Simulation summary

r2SCAN run on K2SnSi6O15 (P-1) finished: effective hole mass 13° away from the [111] direction = 3.0 m0, effective hole mass 10° away from the [1−11] direction = 4.4 m0, effective hole mass 22° away from the [10−1] direction = 26 m0